Simulation summary

Task: estimate the r²SCAN result for the (001) surface plane of ZnPdYb in Pnma (7.8 Å thick film).
Answer: mean distance to the nearest neighbour 2.657 Å, distance between the film's outermost nuclei 6.722 Å and shortest distance between two atoms 2.542 Å

Task: estimate the r²SCAN result for an Ag substitutional on Pt (Ag_Pt) (site 3 of 3) in Pt3IrSi4 in Pm (8.33% Ag doping).
Answer: density of states within about 0.4 eV of the Fermi level 0.220 states/eV per atom